1. MgS1−xSex (x = 0.4375)/GaAs1−xPx (x = 0.4375) heterostructure on Ge(110): HSE06 + spin-orbit coupling (remark: this method failed a lab check: barrier for electrons) electron barrier from the first layer into the second -0.307 eV
2. InxGa1−xAs (x = 0.3125)/In0.3125Al0.5Ga0.1875As0.375P0.625 heterostructure on GaAs(001): HSE06 + spin-orbit coupling electron barrier from the first layer into the second 0.507 eV, hole barrier from the first layer into the second 0.669 eV, computed first layer's gap 0.878 eV, computed second layer's gap 2.054 eV